Computed values

## aqueous equilibrium [Ce(H2O)9]⁴⁺ + C6H5O7³⁻ ⇌ [Ce(C6H5O7)(H2O)5]⁺ + 4 H2O, ligand, in any protonation state: citrate
r2SCAN-D4/SMD//B3LYP-D4 with no outer waters results
remark: the same calculation in ωB97M-V/SMD missed its lab check; the method's mean absolute error on like measurements is 10.1 log units
log10 of the binding constant at 25 °C: 44.8